Simulation summary

compound & symmetry & functional & result \\
\hline
tetragonal Pt$_{12}$Mg$_3$Si & P4/mmm, #123 & r²SCAN & Fermi-level density of states g(E$_F$) in the presence of SOC 0.84 per eV per atom; cohesion energy calculated with SO coupling 5.00 eV/atom \\
rhombohedral Zn$_2$Co$_3$Ta$_2$ & R-3m, #166 & r²SCAN & maximum local spin magnetic moment μ$_{spin}$ within a sphere 1.38 Bohr magnetons \\